Calculated properties

Within DFT-HSE06, Hf2Pt2AlSb [I-42d] is found to have an electron band mass of 0.65 m₀.

Within r2SCAN+D3(BJ), Ga4 In2 Se1 Te5 [Cm] is found to have an electron band mass of 0.20 m₀.

Within DFT-PBEsol, Hg1 Mg1 S2 Se2 Zn2 [Cm] is found to have an electron band mass of 0.11 m₀.

Al3 As4 Ca4 Ga1 O4 [Cm] was studied in r2SCAN+D3(BJ), where its electron band mass equals 0.32 m₀.

Within rev-vdW-DF2, a sheet of Sn3S4Se2 [C2/m] (1 layer) (remark: doubtful) is found to have an electron band mass of 0.36 m₀.

Within DFT-HSE06, Sr3TaN3 [Cmcm] is found to have an electron band mass of 0.75 m₀.

K2 Mg1 Sn1 Te4 [I-42m] was studied in DFT-r2SCAN, where its electron band mass equals 0.40 m₀.

Within BEEF-vdW, an ultrathin sheet of S4 Ti1 Zr1 [P2/m] (1L nanosheet) (remark: doubtful) is found to have an electron band mass of 0.53 m₀.

Within DFT-PBEsol, Al2Si2O7 [C2/m] is found to have an electron band mass of 0.41 m₀.

Within DFT (LDA), Cs1 Rb1 Te3 [Cmc21] is found to have an electron band mass of 0.53 m₀.

Within DFT (LDA), a sheet of GeBi2S4 [R-3m] (1 layer) is found to have an electron band mass of 0.15 m₀.

Within DFT-r2SCAN, Au2 S1 Se5 Th2 Tl2 [Amm2] is found to have an electron band mass of 0.37 m₀.